Relaxed structures from a DFT study of Ni3Si (Pm-3m); L12 structure, in tension along [110]

They can include metastable forms, forms that only their symmetry keeps from distorting, and reference structures, such as a clean host or a free molecule. Many lattices were held, and may come from another functional.

The crystal (Ni3Si), relaxed in r2SCAN with its tensile strain held at 1% and its other strains free:
{"group": "Cmmm", "cell": {"a": 4.892, "b": 4.946, "c": 3.446}, "sites": [["Ni", "2b", 0, 0.5, 0], ["Ni", "4f", 0.25, 0.25, 0.5], ["Si", "2a", 0, 0, 0]]}

The crystal (Ni3Si), relaxed in r2SCAN with its tensile strain held at 2.5% and its other strains free:
{"group": "Cmmm", "cell": {"a": 4.888, "b": 5.019, "c": 3.421}, "sites": [["Ni", "2b", 0, 0.5, 0], ["Ni", "4f", 0.25, 0.25, 0.5], ["Si", "2a", 0, 0, 0]]}

The crystal (Ni3Si), relaxed in r2SCAN with its tensile strain held at 5% and its other strains free:
{"group": "Cmmm", "cell": {"a": 4.88, "b": 5.142, "c": 3.378}, "sites": [["Ni", "2b", 0, 0.5, 0], ["Ni", "4f", 0.25, 0.25, 0.5], ["Si", "2a", 0, 0, 0]]}

The crystal (Ni3Si), relaxed in r2SCAN with its tensile strain held at 7.5% and its other strains free:
{"group": "Cmmm", "cell": {"a": 4.874, "b": 5.264, "c": 3.329}, "sites": [["Ni", "2b", 0, 0.5, 0], ["Ni", "4f", 0.25, 0.25, 0.5], ["Si", "2a", 0, 0, 0]]}

The crystal (Ni3Si), relaxed in r2SCAN with its tensile strain held at 10% and its other strains free:
{"group": "Cmmm", "cell": {"a": 4.87, "b": 5.386, "c": 3.271}, "sites": [["Ni", "2b", 0, 0.5, 0], ["Ni", "4f", 0.25, 0.25, 0.5], ["Si", "2a", 0, 0, 0]]}

The crystal (Ni3Si), relaxed in r2SCAN with its tensile strain held at 8.75% and its other strains free:
{"group": "Cmmm", "cell": {"a": 4.872, "b": 5.325, "c": 3.301}, "sites": [["Ni", "2b", 0, 0.5, 0], ["Ni", "4f", 0.25, 0.25, 0.5], ["Si", "2a", 0, 0, 0]]}

The crystal (Ni3Si), relaxed in r2SCAN with its tensile strain held at 8.12% and its other strains free:
{"group": "Cmmm", "cell": {"a": 4.871, "b": 5.294, "c": 3.316}, "sites": [["Ni", "2b", 0, 0.5, 0], ["Ni", "4f", 0.25, 0.25, 0.5], ["Si", "2a", 0, 0, 0]]}

The crystal (Ni3Si), relaxed in r2SCAN with its tensile strain held at 12.5% and its other strains free:
{"group": "Cmmm", "cell": {"a": 4.868, "b": 5.509, "c": 3.207}, "sites": [["Ni", "2b", 0, 0.5, 0], ["Ni", "4f", 0.25, 0.25, 0.5], ["Si", "2a", 0, 0, 0]]}

The crystal (Ni3Si), relaxed in r2SCAN with its tensile strain held at 9.29% and its other strains free:
{"group": "Cmmm", "cell": {"a": 4.869, "b": 5.352, "c": 3.289}, "sites": [["Ni", "2b", 0, 0.5, 0], ["Ni", "4f", 0.25, 0.25, 0.5], ["Si", "2a", 0, 0, 0]]}

The crystal (Ni3Si), relaxed in PBEsol with its tensile strain held at 1% and its other strains free:
{"group": "Cmmm", "cell": {"a": 4.894, "b": 4.947, "c": 3.447}, "sites": [["Ni", "2b", 0, 0.5, 0], ["Ni", "4f", 0.25, 0.25, 0.5], ["Si", "2a", 0, 0, 0]]}

The crystal (Ni3Si), relaxed in PBEsol with its tensile strain held at 2.5% and its other strains free:
{"group": "Cmmm", "cell": {"a": 4.886, "b": 5.02, "c": 3.422}, "sites": [["Ni", "2b", 0, 0.5, 0], ["Ni", "4f", 0.25, 0.25, 0.5], ["Si", "2a", 0, 0, 0]]}

The crystal (Ni3Si), relaxed in PBEsol with its tensile strain held at 5% and its other strains free:
{"group": "Cmmm", "cell": {"a": 4.878, "b": 5.143, "c": 3.378}, "sites": [["Ni", "2b", 0, 0.5, 0], ["Ni", "4f", 0.25, 0.25, 0.5], ["Si", "2a", 0, 0, 0]]}

The crystal (Ni3Si), relaxed in PBEsol with its tensile strain held at 7.5% and its other strains free:
{"group": "Cmmm", "cell": {"a": 4.87, "b": 5.265, "c": 3.33}, "sites": [["Ni", "2b", 0, 0.5, 0], ["Ni", "4f", 0.25, 0.25, 0.5], ["Si", "2a", 0, 0, 0]]}

The crystal (Ni3Si), relaxed in PBEsol with its tensile strain held at 8.75% and its other strains free:
{"group": "Cmmm", "cell": {"a": 4.867, "b": 5.326, "c": 3.303}, "sites": [["Ni", "2b", 0, 0.5, 0], ["Ni", "4f", 0.25, 0.25, 0.5], ["Si", "2a", 0, 0, 0]]}

The crystal (Ni3Si), relaxed in PBEsol with its tensile strain held at 12.5% and its other strains free:
{"group": "Cmmm", "cell": {"a": 4.864, "b": 5.51, "c": 3.21}, "sites": [["Ni", "2b", 0, 0.5, 0], ["Ni", "4f", 0.25, 0.25, 0.5], ["Si", "2a", 0, 0, 0]]}

The crystal (Ni3Si), relaxed in PBEsol with its tensile strain held at 11.25% and its other strains free:
{"group": "Cmmm", "cell": {"a": 4.864, "b": 5.449, "c": 3.243}, "sites": [["Ni", "2b", 0, 0.5, 0], ["Ni", "4f", 0.25, 0.25, 0.5], ["Si", "2a", 0, 0, 0]]}

The crystal (Ni3Si), relaxed in PBEsol with its tensile strain held at 10% and its other strains free:
{"group": "Cmmm", "cell": {"a": 4.866, "b": 5.388, "c": 3.274}, "sites": [["Ni", "2b", 0, 0.5, 0], ["Ni", "4f", 0.25, 0.25, 0.5], ["Si", "2a", 0, 0, 0]]}

The crystal (Ni3Si), relaxed in RPBE with its tensile strain held at 1% and its other strains free:
{"group": "Cmmm", "cell": {"a": 4.991, "b": 5.047, "c": 3.518}, "sites": [["Ni", "2b", 0, 0.5, 0], ["Ni", "4f", 0.25, 0.25, 0.5], ["Si", "2a", 0, 0, 0]]}

The crystal (Ni3Si), relaxed in RPBE with its tensile strain held at 2.5% and its other strains free:
{"group": "Cmmm", "cell": {"a": 4.984, "b": 5.122, "c": 3.493}, "sites": [["Ni", "2b", 0, 0.5, 0], ["Ni", "4f", 0.25, 0.25, 0.5], ["Si", "2a", 0, 0, 0]]}

The crystal (Ni3Si), relaxed in RPBE with its tensile strain held at 5% and its other strains free:
{"group": "Cmmm", "cell": {"a": 4.975, "b": 5.247, "c": 3.449}, "sites": [["Ni", "2b", 0, 0.5, 0], ["Ni", "4f", 0.25, 0.25, 0.5], ["Si", "2a", 0, 0, 0]]}

The crystal (Ni3Si), relaxed in RPBE with its tensile strain held at 7.5% and its other strains free:
{"group": "Cmmm", "cell": {"a": 4.967, "b": 5.372, "c": 3.401}, "sites": [["Ni", "2b", 0, 0.5, 0], ["Ni", "4f", 0.25, 0.25, 0.5], ["Si", "2a", 0, 0, 0]]}

The crystal (Ni3Si), relaxed in RPBE with its tensile strain held at 12.5% and its other strains free:
{"group": "Cmmm", "cell": {"a": 4.962, "b": 5.622, "c": 3.278}, "sites": [["Ni", "2b", 0, 0.5, 0], ["Ni", "4f", 0.25, 0.25, 0.5], ["Si", "2a", 0, 0, 0]]}

The crystal (Ni3Si), relaxed in RPBE with its tensile strain held at 8.75% and its other strains free:
{"group": "Cmmm", "cell": {"a": 4.965, "b": 5.434, "c": 3.373}, "sites": [["Ni", "2b", 0, 0.5, 0], ["Ni", "4f", 0.25, 0.25, 0.5], ["Si", "2a", 0, 0, 0]]}

The crystal (Ni3Si), relaxed in RPBE with its tensile strain held at 11.25% and its other strains free:
{"group": "Cmmm", "cell": {"a": 4.96, "b": 5.559, "c": 3.313}, "sites": [["Ni", "2b", 0, 0.5, 0], ["Ni", "4f", 0.25, 0.25, 0.5], ["Si", "2a", 0, 0, 0]]}

The crystal (Ni3Si), relaxed in RPBE with its tensile strain held at 10% and its other strains free:
{"group": "Cmmm", "cell": {"a": 4.962, "b": 5.497, "c": 3.344}, "sites": [["Ni", "2b", 0, 0.5, 0], ["Ni", "4f", 0.25, 0.25, 0.5], ["Si", "2a", 0, 0, 0]]}
